Computed values

GST-124 (space group R3̄m); r²SCAN; electronic density of states near the Fermi level (within about 0.4 eV) 0.432 states/eV per atom